DFT results

Crystal, Symmetry, System, Functional, Result
Bi3N4, -, "two-dimensional (2D) nanosheet, two layers, turned 180°, N over N", PBE+D3(BJ), cell length a 3.529 angstrom; average nearest-neighbor distance 2.122 angstrom; out-of-plane distance between the outermost atoms 23.16 angstrom; centre-to-centre interlayer spacing 13.49 angstrom
CuAu-ordered Ga0.5In0.5P, #115, -, DFT (PBE), cell length a 4.042 angstrom; c lattice constant 5.765 angstrom; volumetric mass density 4.346 g/cm³; average nearest-neighbor distance 2.449 angstrom; avg. distance from Ga to its 4 NNs 2.415 angstrom
InGaS2, -, "sheet, two layers, turned 180°, S over S", PBE+D3(BJ), cell length a 3.722 angstrom; average nearest-neighbor distance 2.446 angstrom; out-of-plane distance between the outermost atoms 13.54 angstrom; centre-to-centre interlayer spacing 8.587 angstrom
CsNaTe, #129, -, DFT (PBE), cell length a 5.352 angstrom; c lattice constant 8.679 angstrom; volumetric mass density 3.787 g/cm³; average nearest-neighbor distance 3.450 angstrom; avg. distance from Te to its 4 NNs 3.196 angstrom